## single Zr adatom on 1L-WS2
r2SCAN+rVV10 results
remark: this method missed its lab check on barriers; the adatom is metastable, as it's lower once it enters or rearranges the surface
E_d (hopping, easiest direction): 0.481 eV

## single Co adatom on Al(111) with 0.25 ML Mo substituted into the top layer
r2SCAN+rVV10 results
remark: not checked against measurements; the adatom is metastable, as it's lower once it enters or rearranges the surface; the adatom is partly embedded, or the surface buckles under it; functionals disagree on its spin; the slab's magnetism may be an artefact; the added element's arrangement is assumed
E_d (hopping, easiest direction): 0.440 eV
surface exchange barrier: 0.360 eV

## one adsorbed W atom on a (111)-oriented Pt substrate compressed by 3% along both in-plane directions
r2SCAN+rVV10 results
remark: not checked against measurements; the program warned about an electronic state
E_d (hopping, easiest direction): 0.167 eV
surface exchange barrier: 0.713 eV

## a single Na adatom on W(100)
PBEsol results
remark: the same calculation in r2SCAN+rVV10 missed its lab check on barriers
E_d (hopping, easiest direction): 0.142 eV
activation energy for adatom hopping in the second easiest direction: 0.166 eV

## a single Mg adatom on bare AlN(10-10)
HSE06//r2SCAN+rVV10 results
remark: the same calculation in r2SCAN+rVV10 missed its lab check on barriers
E_d (hopping, easiest direction): 0.224 eV
activation energy for adatom hopping in the second easiest direction: 0.876 eV

## isolated Nb adatom on Ta(110)
PBEsol results
remark: the same calculation in r2SCAN+rVV10 missed its lab check on barriers; functionals disagree on its spin
E_d (hopping, easiest direction): 0.443 eV

## one adsorbed Ti atom on a (111)-oriented Rh substrate compressed by 1.5% along both in-plane directions
RPBE results
remark: not checked against measurements
E_d (hopping, easiest direction): 0.268 eV

## single Cu atom adsorbed on a pseudomorphic Ni bilayer on Ru(0001)
RPBE results
remark: not checked against measurements; the adatom is metastable, as it's lower once it enters or rearranges the surface; it's partly embedded in the top layer; the added element's arrangement is assumed
E_d (hopping, easiest direction): 0.090 eV
surface exchange barrier: 0.248 eV